Calculated properties

Q: What does DFT-PBEsol give for the band of the Si-O stretch of O bonded to Ir and Si (one mode per cell) at the reacting site after the step O-H* + Ir(MeCp)(chd) → O-Ir(chd)* + MeCpH (chd = 1,3-cyclohexadiene) on (101) surface of α-cristobalite SiO2 with 4.9 Q³ silanols/nm² (in-plane cell area of 1.6 nm²) (remark: not checked against measurements; the product may have lower forms)?
A: The infrared intensity (per cell, field normal to the surface) is 180 km/mol.

Q: What does DFT-PBEsol give for the band of the Si-Cl stretch of Cl bonded to Si (mixed with the motion of the slab's own bonds; one mode per cell) at the reacting site after the step SiCl4(g) → SiCl3* + Cl* (at two bonded surface atoms (bare Si and bare Si)) on otherwise hydrogen-covered silicon (110) face (in-plane cell area of 1.3 nm²) (remark: not checked against measurements; the product may have lower forms; rough, from few k-points)?
A: The infrared intensity (per cell, summed over both in-plane directions) is 71 km/mol.

Task: estimate the rev-vdW-DF2 result for the band of the rock of CH2 bonded to three Ru (mixed with the wag of CH2 bonded to three Ru; one mode per cell) at the reacting site after the step Me* → CH2* + H* (earlier: Me is adsorbed alone) on Ru(0001) with no preadsorbed species (in-plane cell area of 1.0 nm²) (remark: not checked against measurements; the product may have lower forms).
Answer: infrared intensity (per cell, field normal to the surface) 0.4 km/mol

Task: estimate the DFT-PBEsol result for the band of the Zn-O stretch of OH bonded to Zn (4 modes per cell) on OH-covered wurtzite ZnO(10-10) with 3.0 terminal OH nm⁻², 3.0 bridging OH nm⁻² and 3.0 H2O nm⁻² (in-plane cell area of 1.3 nm²) (remark: not checked against measurements; rough, from few k-points).
Answer: infrared intensity (per cell, summed over both in-plane directions) 210 km/mol

Q: What does r2SCAN+rVV10 give for the band of the symmetric Mo-N stretch of NH bonded to three Mo (one mode per cell) at the reacting site after the step NH2* → NH* + H* (earlier: NH2 is adsorbed alone) on Mo(110) with no preadsorbed species (in-plane cell area of 1.1 nm²) (remark: not checked against measurements; the product may have lower forms)?
A: The infrared intensity (per cell, field normal to the surface) is 0.8 km/mol.

Task: estimate the DFT-PBEsol result for the band of the antisymmetric deformation of CH3 bonded to Si (6 modes per cell) at the reacting site after the step O-H* + SiMe3(NMe2) → O-SiMe3* + HNMe2 on (110) surface of GaAs with one OH group bonded to each outermost gallium and one hydrogen atom to each outermost arsenic (in-plane cell area of 1.4 nm²) (remark: not checked against measurements; the product may have lower forms).
Answer: infrared intensity (per cell, field normal to the surface) 9.3 km/mol

Task: estimate the DFT-PBEsol result for the band of the rock of NH2 bonded to Si (one mode per cell) at the reacting site after the step N-H* + SiMe3(NMe2) → N-SiMe3* + HNMe2 on NH2/NH-terminated β-Si3N4(10-10) (4.5 NH2 nm⁻², 4.5 NH nm⁻²) (in-plane cell area of 1.3 nm²) (remark: not checked against measurements; the product may have lower forms).
Answer: infrared intensity (per cell, field normal to the surface) 14 km/mol

Task: estimate the DFT-PBEsol result for the band of the torsion of OH bonded to Hf (mixed with the motion of the slab's own bonds; one mode per cell) at the reacting site before the step O-H* + RuCp2 → O-Ru(C5H5)* + CpH on hydroxylated monoclinic HfO2(-111), with 2.3 terminal OH and 2.3 bridging OH per nm² (1.3 nm² cell) (remark: not checked against measurements; less sure, as it couples to atoms that were held).
Answer: infrared intensity (per cell, field normal to the surface) 24 km/mol